First-principles data

We ran PBE on MoTaAs$_{3}$ in C2/m and found that its near-Fermi-level density of states (DOS, window half-width ≈ 0.2 eV) is 0.426 states/eV per atom.
When ordered MgSe$_{0.25}$Te$_{0.75}$ in P-4m2 (+1.5% isotropic strain within the (100) plane) is calculated with PBEsol, the V/N is 31.9 Å³ per atom.
We ran PBE+rVV10L on ordered Al$_{0.75}$Ga$_{0.25}$As in P3m1 (remark: doubtful: it includes the strain energy of another functional's geometry) and found that its heat of formation is -0.41 eV per atom.
When CoTi$_{2}$ in P-3m1 is calculated with PBE, the ρ$_{calc}$ is 5.822 g/cm³, the average nearest-neighbor distance is 2.526 Å, the a-axis lattice constant is 2.886 Å, the lattice constant c is 6.115 Å and the ⟨d$_{NN}$⟩ (Ti site, 3-fold coordination) is 2.526 Å.